Task: estimate the TM result for RhNi₃ (#194).
Answer: net moment 0.8 μB/atom